TiN(100) (clean surface), RuO4 adsorbed on a full inhibitor layer of butanoic acid (bound by nPrCOOH → C4H7O2* + ½ H2; 5.6 per nm²), less one molecule per cell,, 1.78 nm² cell | r²SCAN+rVV10 | shortest adsorbate–surface O–Ti distance (O of the adsorbate, Ti of the surface): 1.77 angstrom | height of the precursor's Ru relative to the undisturbed layer's topmost non-H atom: -3.8 angstrom | net molecular charge in the adsorbed state (Bader partitioning): -1.93 e